Simulation summary

[rev-vdW-DF2] Si(110) covered with hydrogen except at the reacting site, band of the Si-H stretch of SiH bonded to Ge and two Si (one mode per cell) at the reacting site after the step SiH2Cl2(g) → SiH2Cl* + Cl* (at two bonded surface atoms (bare Ge and bare Ge)), simulation cell of 1.3 nm² (remark: the product may have lower forms): harmonic frequency = 2094 cm^-1
[HSE06 at r²SCAN's lattice] low quartz (silica), Hᵢ, charge -1, C1 symmetry, local vibrational mode: the highest of 3, mainly a stretch of Si-H: harmonic vibrational frequency = 2055 cm^-1